{"formula": "LiPN2", "sg": "I-42d", "case": "at 5 GPa", "xc": "PBEsol", "remark": "without LO-TO splitting", "highest phonon wavenumber at q = 0 (without LO–TO splitting) [cm-1]": 1053}